According to GGA-PBEsol, cubic SrSnO3 (Pm-3m) (+3% biaxial strain in the (111) plane, other dimensions held) (remark: doubtful) has a harmonic average of the effective mass of holes over crystal directions of 1.129 m_0. According to r²SCAN, InAl2P3 (C2/m) (at 1.5 GPa) (remark: doubtful) has a harmonic average of the effective mass of holes over crystal directions of 0.365 m_0. At the MGGAC level, TeAsCl (C2/m) shows a harmonic average of the effective mass of holes over crystal directions of 0.580 m_0. At the WC level, SiO2 (Cc) (remark: doubtful) shows a harmonic average of the effective mass of holes over crystal directions of 2.829 m_0. At the GGA-PBEsol level, SrCa2In4O9 (R32) (remark: doubtful) shows a harmonic average of the effective mass of holes over crystal directions of 1.937 m_0. At the vdW-DF level, SiGe (I-4) shows a harmonic average of the effective mass of holes over crystal directions of 0.153 m_0. At the OFR2 level, Ag2ScTlS4 (I-4) shows a harmonic average of the effective mass of holes over crystal directions of 1.939 m_0. At the GGA-PBEsol level, Sr4Sn3O10 (I4/mmm) shows a harmonic average of the effective mass of holes over crystal directions of 1.213 m_0. At the r²SCAN level, CdHg3Mg4S2Se6 (Cm) (+2% strain along [010], no Poisson relaxation) shows a harmonic average of the effective mass of holes over crystal directions of 0.274 m_0, a strain energy of 2.346 meV per atom and a uniaxial normal stress (compression negative) of 1.454 GPa. At the vdW-DF-cx level, SnFBr (P2_1/m) shows a harmonic average of the effective mass of holes over crystal directions of 0.497 m_0. At the r²SCAN level, SiBr4 (I-43m) shows a harmonic average of the effective mass of holes over crystal directions of 2.051 m_0. According to GGA-PBEsol, BaCaTiSe4 (P2_1/m) (remark: doubtful) has a harmonic average of the effective mass of holes over crystal directions of 1.036 m_0.